- N-doped m-ZrO2 (P21/c), 3.12% of anion sites substituted, with 1.56% compensating O vacancies, lattice-matched to the (111) plane of the polar phase at +2% biaxial strain, in its own lowest-energy orientation, Zr32O61N2 supercell: HSE06 on r2SCAN+rVV10 geometries (remark: not checked against measurements) highest filled level relative to the polar Pca21 film's (aligned at the anions) 0.01 eV, lowest empty level relative to the polar Pca21 film's (aligned at the anions) 0.03 eV
- Sr-doped m-Hf0.5Zr0.5O2 (P21/c), 6.25 cat% Sr, with 3.12% compensating O vacancies, in-plane cell vectors of the polar phase's (111) plane scaled by +2% biaxial strain, own orientation of lowest energy, one special quasi-random Hf15Zr15Sr2O62 cell: HSE06 on r2SCAN+rVV10 geometries (remark: not checked against measurements) highest filled level relative to the polar Pca21 film's (aligned at the anions) -0.16 eV, lowest empty level relative to the polar Pca21 film's (aligned at the anions) 0.01 eV
- Hf0.5Zr0.5O2 with the antipolar Pbca structure, in-plane cell vectors of the polar phase's (101) plane scaled by +3% biaxial strain, own orientation of lowest energy, one special quasi-random Hf16Zr16O64 cell: HSE06 on r2SCAN+rVV10 geometries (remark: not checked against measurements) highest filled level relative to the polar Pca21 film's (aligned at the anions) -0.08 eV, lowest empty level relative to the polar Pca21 film's (aligned at the anions) -0.18 eV
- Ca:ZrO2 in the antipolar Pbca phase, 6.25 cation% Ca, with compensating V_O on 3.12% of O sites, in-plane cell vectors of the polar phase's (001) plane scaled by +2% biaxial strain, own orientation of lowest energy, one special quasi-random Zr30Ca2O62 cell: HSE06 on r2SCAN+rVV10 geometries (remark: not checked against measurements; the polar phase is strongly distorted) highest filled level relative to the polar Pca21 film's (aligned at the anions) -0.13 eV, lowest empty level relative to the polar Pca21 film's (aligned at the anions) -0.27 eV
- Ba-doped m-HfO2 (P21/c), 6.25 cat% Ba, with 3.12% compensating O vacancies, in-plane cell vectors of the polar phase's (001) plane scaled by 0% biaxial strain, own orientation of lowest energy, one special quasi-random Hf30Ba2O62 cell: HSE06 on r2SCAN+rVV10 geometries (remark: not checked against measurements) highest filled level relative to the polar Pca21 film's (aligned at the anions) 0.03 eV, lowest empty level relative to the polar Pca21 film's (aligned at the anions) -0.42 eV
- antipolar orthorhombic (Pbca) Hf0.5Zr0.5O2 with uncompensated vacancies on 1.56% of the O sites, clamped to the polar phase's (111) plane at -2% biaxial strain, in its own lowest orientation, one quasi-random Hf16Zr16O63 cell: HSE06 on r2SCAN+rVV10 geometries (remark: not checked against measurements) highest filled level relative to the polar Pca21 film's (aligned at the anions) -0.06 eV, lowest empty level relative to the polar Pca21 film's (aligned at the anions) -0.01 eV
- Lu:ZrO2 in the antipolar Pbca phase, 6.25 cation% Lu, with compensating V_O on 1.56% of O sites, in-plane cell vectors of the polar phase's (111) plane scaled by -2% biaxial strain, own orientation of lowest energy, one special quasi-random Zr30Lu2O63 cell: HSE06 on r2SCAN+rVV10 geometries (remark: not checked against measurements) highest filled level relative to the polar Pca21 film's (aligned at the anions) -0.09 eV, lowest empty level relative to the polar Pca21 film's (aligned at the anions) -0.10 eV
- antipolar orthorhombic (Pbca) ZrO2 with Zn on 3.12% of the cation sites and compensating vacancies on 1.56% of the O sites, clamped to the polar phase's (111) plane at 0% biaxial strain, in its own lowest orientation, one quasi-random Zr31ZnO63 cell: HSE06 on r2SCAN+rVV10 geometries (remark: not checked against measurements) highest filled level relative to the polar Pca21 film's (aligned at the anions) -0.11 eV, lowest empty level relative to the polar Pca21 film's (aligned at the anions) -0.05 eV
- Ca:HfO2 in the antipolar Pbca phase, 6.25 cation% Ca, with compensating V_O on 3.12% of O sites, in-plane cell vectors of the polar phase's (001) plane scaled by +2% biaxial strain, own orientation of lowest energy, one special quasi-random Hf30Ca2O62 cell: HSE06 on r2SCAN+rVV10 geometries (remark: not checked against measurements) highest filled level relative to the polar Pca21 film's (aligned at the anions) -0.07 eV, lowest empty level relative to the polar Pca21 film's (aligned at the anions) 0.14 eV
- monoclinic (P21/c) Hf0.5Zr0.5O2 with Mg on 6.25% of the cation sites and compensating vacancies on 3.12% of the O sites, clamped to the polar phase's (001) plane at -2% biaxial strain, in its own lowest orientation, one quasi-random Hf15Zr15Mg2O62 cell: HSE06 on r2SCAN+rVV10 geometries (remark: not checked against measurements) highest filled level relative to the polar Pca21 film's (aligned at the anions) -0.13 eV, lowest empty level relative to the polar Pca21 film's (aligned at the anions) -0.15 eV
- Pca2₁ ZrO2, coherent with the (011) plane of the polar phase at +2% biaxial strain, in its own most stable orientation: HSE06 on r2SCAN+rVV10 geometries (remark: not checked against measurements) highest filled level relative to the polar Pca21 film's (aligned at the anions) 0.00 eV, lowest empty level relative to the polar Pca21 film's (aligned at the anions) 0.00 eV
- polar orthorhombic (Pca21) ZrO2 with Y on 12.5% of the cation sites and compensating vacancies on 3.12% of the O sites, clamped to the polar phase's (001) plane at 0% biaxial strain, in its own lowest orientation, one quasi-random Zr28Y4O62 cell: HSE06 on r2SCAN+rVV10 geometries (remark: not checked against measurements; a more distorted form of the stress-free polar phase is lower) highest filled level relative to the polar Pca21 film's (aligned at the anions) 0.00 eV, lowest empty level relative to the polar Pca21 film's (aligned at the anions) 0.00 eV
- Ce-doped monoclinic ZrO2 (P21/c) with 6.25% of cation sites substituted, in-plane cell vectors of the polar phase's (001) plane scaled by +2% biaxial strain, own orientation of lowest energy, one special quasi-random Zr30Ce2O64 cell: HSE06 on r2SCAN+rVV10 geometries (remark: not checked against measurements) highest filled level relative to the polar Pca21 film's (aligned at the anions) 0.02 eV, lowest empty level relative to the polar Pca21 film's (aligned at the anions) 0.26 eV
- Ga-doped m-Hf0.5Zr0.5O2 (P21/c), 12.5 cat% Ga, with 3.12% compensating O vacancies, in-plane cell vectors of the polar phase's (111) plane scaled by 0% biaxial strain, own orientation of lowest energy, one special quasi-random Hf14Zr14Ga4O62 cell: HSE06 on r2SCAN+rVV10 geometries (remark: not checked against measurements; the monoclinic phase is strongly distorted) highest filled level relative to the polar Pca21 film's (aligned at the anions) 0.04 eV, lowest empty level relative to the polar Pca21 film's (aligned at the anions) -0.08 eV
- t-phase HfO2 (P42/nmc) with 6.25% Gd (cation-site basis) and 1.56% compensating O vacancies (O-site basis), in-plane cell vectors of the polar phase's (001) plane scaled by +2% biaxial strain, own orientation of lowest energy, one special quasi-random Hf30Gd2O63 cell: HSE06 on r2SCAN+rVV10 geometries (remark: not checked against measurements; the tetragonal cell is distorted, and is tetragonal only on average; 4f levels left out) highest filled level relative to the polar Pca21 film's (aligned at the anions) -0.01 eV, lowest empty level relative to the polar Pca21 film's (aligned at the anions) 1.11 eV
- polar orthorhombic (Pca21) HfO2 with Y on 12.5% of the cation sites and compensating vacancies on 3.12% of the O sites, clamped to the polar phase's (001) plane at -2% biaxial strain, in its own lowest orientation, one quasi-random Hf28Y4O62 cell: HSE06 on r2SCAN+rVV10 geometries (remark: not checked against measurements) highest filled level relative to the polar Pca21 film's (aligned at the anions) -0.11 eV, lowest empty level relative to the polar Pca21 film's (aligned at the anions) -0.21 eV
- monoclinic (P21/c) HfO2 with Mg on 6.25% of the cation sites and compensating vacancies on 3.12% of the O sites, clamped to the polar phase's (001) plane at -2% biaxial strain, in its own lowest orientation, one quasi-random Hf30Mg2O62 cell: HSE06 on r2SCAN+rVV10 geometries (remark: not checked against measurements) highest filled level relative to the polar Pca21 film's (aligned at the anions) -0.12 eV, lowest empty level relative to the polar Pca21 film's (aligned at the anions) -0.13 eV
- monoclinic (P21/c) HfO2 with Er on 6.25% of the cation sites and compensating vacancies on 1.56% of the O sites, clamped to the polar phase's (111) plane at +2% biaxial strain, in its own lowest orientation, one quasi-random Hf30Er2O63 cell: HSE06 on r2SCAN+rVV10 geometries (remark: not checked against measurements; 4f levels left out) highest filled level relative to the polar Pca21 film's (aligned at the anions) -0.16 eV, lowest empty level relative to the polar Pca21 film's (aligned at the anions) 0.11 eV
- Ba-doped m-ZrO2 (P21/c), 6.25 cat% Ba, with 3.12% compensating O vacancies, in-plane cell vectors of the polar phase's (111) plane scaled by 0% biaxial strain, own orientation of lowest energy, one special quasi-random Zr30Ba2O62 cell: HSE06 on r2SCAN+rVV10 geometries (remark: not checked against measurements; the monoclinic phase is strongly distorted) highest filled level relative to the polar Pca21 film's (aligned at the anions) -0.13 eV, lowest empty level relative to the polar Pca21 film's (aligned at the anions) -0.01 eV